Calculated properties

According to DFT (PBE), zinc-blende Si₀.₅Ge₀.₅ (remark: doubtful: it includes the strain energy of another functional's geometry) has an energy relative to the Cm phase of 4.65 meV per atom.